Calculated properties

Crystal & Space group & Theory & Density [g/cm³] & Mean distance to the nearest neighbour [Å] & Lattice constant a [Å] & Lattice constant b [Å] & Lattice constant c [Å] & Β of the conventional cell [°] \\
\hline
SnCdO$_{2}$ (tin cadmium oxide) & Cm, monoclinic & rev-vdW-DF2 & 6.993 & 2.246 & 4.743 & 4.639 & 11.38 & 93.23 \\